Formula	Symmetry	Functional	Result
Ba2MnSnTe5	Cmc2_1	r2SCAN+rVV10	absolute local spin moment on Mn including SOC 4.40 Bohr magnetons
TaCo2Ni	I-4m2	r²SCAN	absolute local spin moment on Ta including SOC 0.24 Bohr magnetons; net spin moment with SOC 2.07 μB per formula unit
NpI3Cl	Cmcm	r2SCAN+rVV10	absolute local spin moment on Np including SOC 2.76 Bohr magnetons
CsBaUCl6	P-31c	r2SCAN+U	absolute local spin moment on U including SOC 2.62 Bohr magnetons; net spin moment with SOC 2.90 μB per formula unit
SrCrPa2O8	Cmmm	r²SCAN	absolute local spin moment on Cr including SOC 1.70 Bohr magnetons
Li3Mg2PuO6	C2/m	r2SCAN+U	absolute local spin moment on Pu including SOC 2.56 Bohr magnetons
Na4Pu3HfTe8	R-3m	r2SCAN+rVV10	absolute local spin moment on Pu including SOC 4.93 Bohr magnetons; absolute local spin moment on Hf including SOC 0.17 Bohr magnetons; net spin moment with SOC 15.56 μB per formula unit
Ni5PtAl2	Pbam	r²SCAN	absolute local spin moment on Ni including SOC 0.43 Bohr magnetons; net spin moment with SOC 1.91 μB per formula unit
6H-perovskite LiBa3Os2O9	-	r²SCAN	absolute local spin moment on Os including SOC 0.61 Bohr magnetons; net spin moment with SOC 2.98 μB per formula unit
Rb2Ag2NpSe4	C2/m	r2SCAN+rVV10	absolute local spin moment on Np including SOC 2.93 Bohr magnetons
Mn2PdPt3	Pmc2_1	r²SCAN	absolute local spin moment on Mn including SOC 4.05 Bohr magnetons
NaTl2CuF8	P-1	r2SCAN+U	absolute local spin moment on Cu including SOC 0.75 Bohr magnetons
Tl2MgVF6	Fm-3m	r2SCAN+U	absolute local spin moment on V including SOC 2.30 Bohr magnetons; net spin moment with SOC 3.00 μB per formula unit
Am2Pd2Zn	Immm	r²SCAN	absolute local spin moment on Am including SOC 6.26 Bohr magnetons; net spin moment with SOC 13.92 μB per formula unit
Na3Mn2SbO6	C2/m	r2SCAN+U	absolute local spin moment on Mn including SOC 4.26 Bohr magnetons
GdLuCu2O2Te2	P4mm	r²SCAN	absolute local spin moment on Gd including SOC 6.83 Bohr magnetons
Ra2Cu2VF12	P-1	r2SCAN+U	absolute local spin moment on Cu including SOC 0.76 Bohr magnetons; absolute local spin moment on V including SOC 0.79 Bohr magnetons
YFeIrSi2	I-4m2	r²SCAN	absolute local spin moment on Fe including SOC 1.41 Bohr magnetons
KWO(P2O7)	P2_1/c	r2SCAN+U	absolute local spin moment on W including SOC 0.34 Bohr magnetons; net spin moment with SOC 0.98 μB per formula unit
Hf4FeP	P4/mcc	r²SCAN	absolute local spin moment on Fe including SOC 1.98 Bohr magnetons; net spin moment with SOC 0.97 μB per formula unit
TiPt5Zn4	P4/mmm	r²SCAN	absolute local spin moment on Ti including SOC 0.60 Bohr magnetons
Na5PuO5	C2/m	r²SCAN	absolute local spin moment on Pu including SOC 2.57 Bohr magnetons
MgInPuCl6	P-31c	r2SCAN+rVV10	absolute local spin moment on Pu including SOC 4.55 Bohr magnetons; net spin moment with SOC 4.86 μB per formula unit
Bi2NiScO6	Pc	r2SCAN+U	absolute local spin moment on Ni including SOC 1.69 Bohr magnetons
Li2Pb3US6	C2/m	r²SCAN	absolute local spin moment on U including SOC 1.78 Bohr magnetons
Tl2CaUTe4	P2/m	r2SCAN+rVV10	absolute local spin moment on U including SOC 2.08 Bohr magnetons
PdTaF6	I4/mmm	r²SCAN	absolute local spin moment on Pd including SOC 0.79 Bohr magnetons; net spin moment with SOC 0.98 μB per formula unit
CaAc2CoO6	P2_1/c	r2SCAN+U	absolute local spin moment on Co including SOC 1.01 Bohr magnetons
Tl2PbFeBr6	P-1	r2SCAN+U+rVV10	absolute local spin moment on Fe including SOC 3.61 Bohr magnetons
MnPt2Se6	C2/m	r2SCAN+rVV10	absolute local spin moment on Mn including SOC 3.27 Bohr magnetons
HfCoIn	Cmcm	r²SCAN	absolute local spin moment on Co including SOC 0.88 Bohr magnetons
Fe2TaSn	Fm-3m	r²SCAN	absolute local spin moment on Fe including SOC 1.92 Bohr magnetons